Within HISS + one-dimensional multiphonon theory with HSE06 coupling, a Sb atom occupying a Si lattice site in sinoite (disilicon dinitride oxide) (N↑ − N↓ equivalent to 1 μB at q = 0 and 0 μB at q = -1) (remark: other routes probably dominate; such values missed their lab check badly, and real capture can be far faster) is found to have a hole-capture cross section of the -1 charge state at room temperature, direct multiphonon process of 8.5e-23 cm².

Within r²SCAN + one-dimensional multiphonon theory with HSE06 coupling, a Ru atom occupying a Ti lattice site in rutile (titania) (N↑ − N↓ equivalent to 2 μB at q = +2 and 3 μB at q = +1) (remark: depends on the cell's size; the host also self-traps holes; from an extrapolated curve; such values missed their lab check badly, and real capture can be far faster) is found to have a hole-capture cross section of the +1 charge state at room temperature, direct multiphonon process of 6.6e-16 cm².